aqueous cleavage of the Hf-O bond of Hf(OH)3-OZr(OH)3 (a cluster model of doped or mixed HfO2) by HF, microsolvated by 3 extra waters, 1 mol/L etchant, metal binds the entering ligand first by r2SCAN-D4/SMD//B3LYP-D4 (remark: this method missed its lab check; the metal has fewer neighbors than in many solids, so may react far more easily than its film; the metal may hold too few waters; ωB97M-V's barriers on metals are below measured ones; forms with a further bridge, which can be much lower, were left out) -> Gibbs energy barrier at 25 °C (largest rise from the reactants or any minimum reached first) 66.8 kJ/mol, log10 of the Eyring rate per bond in s⁻¹ (25 °C, 1 mol/L of etchant) 1.1